Computed values

Q: What does r²SCAN+rVV10 give for Rb<sub>5</sub>Bi<sub>2</sub>Sb<sub>2</sub> [No. 12]?
A: The formation enthalpy is -0.52 eV per atom.

Task: estimate the r²SCAN+U result for Cu3ZnV4O14 [P1].
Answer: phonon mean free path at 50% cumulative lattice thermal conductivity at 300 K (BTE, r2SCAN+U) 3.8 nm and Γ<sub>4ph</sub>/Γ<sub>total</sub> of heat-carrying phonons at 300 K (r2SCAN+U, BTE) 33.0 %